Q: What does DFT-PBEsol give for Mg3CdH8 (space group Cmmm)?
A: The direction-averaged hole mass m_h (harmonic mean) is 0.809 m0.